Q: What does TASK give for a near-interface Ge vacancy in HfO2/Ge(001) (1.8 Å into the Ge from interface 1, the upper (001) face of Ge against HfO2, at a site bonded to 4 Ge) (remark: one site in one model; the defect moves or rebonds away from this site; includes a wider rearrangement of the stack; the same calculation in HSE06 missed its lab check)?
A: The U_eff = E(q+1) + E(q−1) − 2E(q) at q = +3 is 0.27 eV.

Task: estimate the PBEsol on HSE06 geometries result for Hg on Zr's site in monoclinic ZrO2 (P21/c) (charge -1, spin 1/2, about C1 symmetry, nucleus: O with 2 Zr at 2.01 to 2.10 Å and 1 Hg at 2.12 Å, 2.69 Å from the atom with the most spin) (remark: this charge is never the stable one).
Answer: a_iso(¹⁷O) -38.9 MHz, A_dip(¹⁷O) (A∥ = A_iso + 2A_dip) -28.7 MHz, ¹⁷O C_Q -5.12 MHz and integrated spin magnetization in the atom's Voronoi volume 0.179 electrons

Task: estimate the optB88-vdW//rev-vdW-DF2 result for the ligand-dissociation step Ni(CH3N(CH3)CH2CHN(CH3)CH3)* ⟶ Ni* + CH3N(CH3)CH2CHN(CH3)CH3* at the Ni(111) surface (remark: the same calculation in rev-vdW-DF2 missed its lab check).
Answer: activation energy (E_a) relative to the adsorbed reactant state 0.99 eV

Task: estimate the HISS result for a C dangling bond with three Si back bonds near the interface of SiO2 on 4H-SiC{0001} polar faces (0.8 Å into the 4H-SiC from interface 2, the C face, (000-1), of 4H-SiC against SiO2, total charge 0, reaction: C-H + HF → C-F + H2) (remark: one path at one site in one model; not checked against measurements).
Answer: IS energy vs. isolated neutral passivated site + HF(g) -0.11 eV, E_TS − [E(neutral passivated site) + E(HF, gas)] 5.28 eV, ΔE of the final state (reference: passivated site alone at q = 0 and free HF) 2.19 eV and ΔE of reaction, isolated reactants to isolated products 2.11 eV

Task: estimate the ωB97X-D3(BJ) result for the transition state of the gas-phase protolysis Ir(acac)(CO)2 + PH3 → Ir(PH2)(CO)2 + Hacac (singlet path; Hacac: acetylacetone (enol), acac: acetylacetonate).
Answer: Ir···O separation in the bond undergoing cleavage 2.07 Å, Ir-O Mayer bond order (breaking bond) 0.37, H···P separation in the bond undergoing cleavage 1.68 Å, H-P Mayer bond order (breaking bond) 0.56, d(Ir–P) of the forming bond 2.37 Å and Mayer bond order of the incipient Ir···P bond 0.78

Task: estimate the r2SCAN result for C on O's site next to interstitial H in HfZrO4 (Pc) (on the O site with 2 Hf + 2 Zr neighbours at a mean 2.19 Å, net spin 1 μB at charge -2 and 0 μB at charge -3, in a metastable form at charge -2) (remark: one charge is never the lowest (negative U); the host also self-traps holes; from an extrapolated curve; such barriers missed their lab check, and real ones can be far lower).
Answer: height of the crossing point above the initial-state minimum in the configuration coordinate diagram, hole capture at q = -3 0.68 eV

Task: estimate the r2SCAN result for a dangling bond of Ge3≡Ge• type near the Ge(001)/GeO2 interface (1.5 Å into the Ge from interface 2, total charge 0, reaction: Ge-H + H′2 → Ge-H′ + HH′) (remark: one path at one site in one model; not checked against measurements).
Answer: forward activation energy 1.85 eV, reverse reaction barrier 1.84 eV and energy of reaction (final minus initial state) 0.01 eV

Task: estimate the transition-state theory on PBEsol result for a single Co adatom on Ru(0001) with Ag in a quarter of its top layer (remark: not checked against measurements; the added element's arrangement is assumed).
Answer: Γ_hop per path in the easiest direction at 25 °C 1.2e-08 s⁻¹, Γ_hop per path in the easiest direction at 100 °C 0.00016 s⁻¹, Γ_hop per path in the easiest direction at 250 °C 8.5 s⁻¹ and Γ_hop per path in the easiest direction at 400 °C 3500 s⁻¹

Task: estimate the PBEsol result for randomly placed Pt atoms on Ir sites in Ir (Fm-3m) (5.8 per 100 lattice sites).
Answer: typical Pt–Pt nearest-neighbor distance 3.47 Å, typical shortest Pt–Ir distance for each Pt atom 2.72 Å and typical Ir–Ir nearest-neighbor distance 2.69 Å

Task: estimate the harmonic transition-state theory on rev-vdW-DF2 result for the reaction Mo((CH3)3CN)2(N(CH3)2)2* → Mo((CH3)3CN)2(CH3NCH2)(N(CH3)2)* + H* on Mo(321) precovered with 1.8 (CH3)3CN per nm² (1.67 nm² cell) (remark: this method missed its lab check on clean surfaces' barriers; may be too fast, as any rise to the separated fragments isn't counted).
Answer: log10 of the reactive sticking coefficient at 300 °C, neglecting site blocking by the layer 0.0

Task: estimate the r2SCAN molecular dynamics result for the recoil ejection of S from the surface of reconstructed clean monoclinic HfO2(001) after replacing O with S at a density of 0.9 per nm² (kick along the outward normal to the S atom, which has 3 S-Hf bonds to the surface and is outermost, 1.06 nm² cell at 0 K, one trajectory after a recoil of 8.566 eV).
Answer: force pulling the S atom back toward the surface at 93.75 fs 0.38 eV/Å

Task: estimate the transition-state theory on r2SCAN+rVV10 result for the reaction Si-OH + HBr → Si-Br + H2O of one molecule with one Si-OH bond in a-SiO2 with OH:Si = 1:6 (Si36O75H6 cell) (at one 1.61 Å bond picked as typical, with the attacked Si bonded to 4 O, and the leaving O to 1 H and 1 Si at an angle of 125° to the bond) (remark: not checked against measurements; the glass is a bond-switching model; rough, as the saddle's unstable mode wasn't resolved; a higher saddle may lie on the way; no tunnelling or back reaction).
Answer: lg A at 25 °C (prefactor A in s⁻¹, incl. ZPVE contribution) 10.4, intrinsic rate constant at 400 °C with the molecule in place at the bond (log10 of the value in s⁻¹) 0.6, log10 of the reaction rate per bond in s⁻¹ at 400 °C, in equilibrium with the gas at 1 bar -4.2, lg A at 400 °C (prefactor A in s⁻¹, incl. ZPVE contribution) 11.2, intrinsic rate constant at 900 °C with the molecule in place at the bond (log10 of the value in s⁻¹) 5.3 and log10 of the reaction rate per bond in s⁻¹ at 900 °C, in equilibrium with the gas at 1 bar -0.3

Q: What does DD-RSH-CAM give for calcium on the barium site in rhombohedral BTO?
A: The closest calcium–oxygen distance, charge state +3 is 2.41 Å, the off-centre displacement of the Ca atom at charge +3 is 0.39 Å, the closest calcium–oxygen distance, charge state 0 is 2.43 Å and the off-centre displacement of the Ca atom at charge 0 is 0.30 Å.

Q: What does r2SCAN+rVV10 give for the reaction InMe3 → InMe2* + Me* (dissociative adsorption) on clean rutile TiO2(110) (1.15 nm² cell) (remark: not checked against measurements; sensitive to the slab's thickness)?
A: The pre-reaction adsorption energy, negative when bound is -1.05 eV, the product energy referenced to the separated reactants is -1.30 eV and the energy change from the separated reactants to the product, at the best site located is -1.63 eV.

Task: estimate the LAK on r2SCAN geometries result for an In atom (bonded to 6 O at 2.08 to 2.30 Å) in amorphous In-Ga-Zn oxide (In:Ga:Zn = 2:3:1) (defect-free, quenched sample 3) (remark: such values missed their lab check, which had only other elements; a learned potential made the glass).
Answer: ¹¹⁵In C_Q -159 MHz

Task: estimate the ωB97M-V//ωB97X-D3(BJ) result for the gas-phase Fe(OAc)2 elimination from Fe(OAc)3⁺ yielding rearranged OAc⁺ (remark: not checked against measurements).
Answer: ΔE of dissociation at 0 K 1.08 eV

Q: What does RPBE//r2SCAN+rVV10 give for the etch step (*Ge)(*GeF)(*Si)SiF + H(g) → (*GeF)(*Si)SiHF + *Ge• (H• breaking the Si-Ge back bond, from the Si side) on Si0.5Ge0.5(100)-(2×1), with one F on each dimer atom (at a site with one Si that starts bonded to F at 1.59, Si at 2.35, Ge at 2.39 and Ge at 2.47 Å, whose 2.39 Å bond breaks, 1.22 nm² cell) (remark: not checked against measurements; one random arrangement of the alloy)?
A: The relative energy of the product (separated reactants = 0) is -1.10 eV.

Task: estimate the HSE06 result for a Si atom (bonded to 3 O at 1.61 to 1.65 Å and 1 Si at 2.52 Å; 1.3 Å from the defect's centre; 5.6 Å into the amorphous SiO2 from the other interface) at an O vacancy (charge 0; 5.6 Å into the amorphous SiO2 from the interface) in a stack of SiO2 on Si0.75Ge0.25(001) strained to Si (remark: one small model of the interface; the alloy is an ordered stand-in).
Answer: ground-state intrinsic atomic orbital (IAO) charge on the silicon atom 1.40 e

Task: estimate the PBEsol result for Ba-doped polar orthorhombic Hf0.5Zr0.5O2 (Pca2₁) with Ba on 3.12% of cation sites and charge-compensating vacancies on 1.56% of O sites (clamped to the polar phase's (111) plane at -1% biaxial strain, in its own lowest orientation, one quasi-random Zr16Hf15BaO63 cell) (remark: not checked against measurements).
Answer: min(a_pc, b_pc, c_pc) 5.021 Å, middle pseudocubic lattice parameter 5.063 Å and longest pseudocubic lattice parameter 5.238 Å

Task: estimate the PBEsol result for the band of the symmetric N-H stretch of weakly hydrogen-bonded NH2 bonded to Ga (2 modes per cell) at the reacting site before the step N-H* + SiMe3(NMe2) → N-SiMe3* + HNMe2 on GaN(10-10), with one NH2 on each top Ga and one H on each top N (1.0 nm² cell) (remark: not checked against measurements; rough, from few k-points).
Answer: sum of the two in-plane components of the infrared intensity per cell 360 km/mol

Task: estimate the r2SCAN+rVV10//rev-vdW-DF2 result for the reaction Rh(cod)(Cp)* + O* → Rh(cod)* + cyclo[CH(O)CHCHCHCH]* on Rh(100) (cod: 1,5-cyclooctadiene) (remark: the same calculation in rev-vdW-DF2 missed its lab check; the path may rise further; the barrier may be too low, as DFT didn't follow the whole path; only an estimate, as no saddle converged).
Answer: activation energy relative to the separately adsorbed reactants 0.60 eV

Q: What does HISS give for V_O+Cl near the SiO2-on-Si3N4 interface (0.2 Å into the amorphous Si3N4 from interface 1) (remark: one site in one model; a metastable level in HSE06; the same calculation in HSE06 missed its lab check)?
A: The (+1/0) charge transition level above the a-Si3N4 VBM is 3.01 eV.

Q: What does HSE06 on r2SCAN geometries give for Pd_Si at the perfect screw dislocation in silicon (Si) (Fd-3m, No. 227) (Burgers vector 1/2⟨110⟩, line along ⟨110⟩, core structure: glide set, reconstructed with a double period, one defect per 15.4 Å of line) (remark: not checked against measurements)?
A: The thermodynamically stable defect charge state at the core, midgap Fermi level is 0.00 e, the equilibrium charge state q in the bulk for E_F = E_VBM + E_g/2 is 0.00 e, the (+2/+1) transition level above the bulk valence band maximum for the defect in bulk material is 0.07 eV, the (+1/0) transition level above the bulk valence band maximum for the defect in bulk material is 0.36 eV and the (0/-1) transition level above the bulk valence band maximum for the defect in bulk material is 0.87 eV.

Task: estimate the LAK on r2SCAN geometries result for an O atom (bonded to 2 In and 1 Zn; 3.56 Å from the defect) at interstitial H (charge +1; as a hydroxyl; nearest metals In at 2.6 Å, In at 2.7 Å, In at 2.7 Å, Zn at 2.8 Å and In at 2.9 Å) in amorphous In-Zn-O with In:Zn = 2:1 (remark: such values missed their lab check; a learned potential made the glass; includes a lasting rearrangement of the glass).
Answer: oxygen-17 quadrupolar coupling C_Q 4.04 MHz